Simulation summary

Q: What does LDA give for NbRuN [P4/nmm]?
A: The theoretical bandgap is 0.00 eV.

Task: estimate the HSE06 result for Ge2SnCl4F4 [C2/m].
Answer: theoretical bandgap 3.23 eV